First-principles data

Compound; Symmetry; Case; Functional; Remark; Result
GaSc2AlN4; Pm; -; DFT (PBE); doubtful: the cell and its end members may not have kept one structure; energy of mixing from GaAl3N4 and GaSc3N4 in the Pm structure 57.91 meV/atom
ZrSi2N4; Pm; -; DFT (PBE); -; "density 3.881 g/cm³; mean distance to the nearest neighbour 1.801 Å; lattice constant a 7.857 Å; lattice constant b 3.087 Å; lattice constant c 7.864 Å; β of the conventional cell 114.1 °"
Sr2HfZrO6; I4/m; -; DFT (PBE); doubtful: the cell and its end members may not have kept one structure; energy of mixing from SrZrO3 and SrHfO3 in the I4/mcm structure 0.116 meV/atom
α-silicon nitride; -; V_N^0 (site 1 of 4), 28-atom cell; PBEsol+D3; -; "net spin moment of the cell 1 μB; largest spin moment on one atom 0.385 μB"
antimony telluride; R-3m; 2D sheet, 3 layers; PBE+D3(BJ); -; ionization potential 4.56 eV
calcium diazenide; I4/mmm; (1 0 0) face, 3.5 Å film; DFT (r2SCAN); -; density of states within about 0.2 eV of the Fermi level 0.474 states/eV per atom
IrCo; R-3m; (11-20) face, 6.7 Å film; DFT (PBE); not the ground state; "mean distance to the nearest neighbour 2.507 Å; distance between the film's outermost nuclei 5.118 Å; shortest distance between two atoms 2.472 Å"
SnPbSi3Ge5; Cm; -; DFT (PBE); -; volume 25.3 Å³ per atom
Ge5SiN8; I-4; neutral N vacancy (next to 2 Ge and 1 Si), 28-atom cell, from the pure elements; DFT (PBEsol); -; formation energy 3.34 eV
BiSbSeTe2; C2/m; -; PET-MAD-S 1.6+D3(BJ) (machine-learned potential); -; "shear modulus (Hill average) 14.61 GPa; Young's modulus (Hill average) 36.62 GPa; Poisson's ratio (Hill average) 0.254"
C; Fd-3m; (111) surface, 10.3 Å film, hydrogen-capped; HSE06@PBE; -; electron affinity 0.68 eV
Al2TaNbO8; Cm; -; DFT (PBEsol); -; volume 11.9 Å³ per atom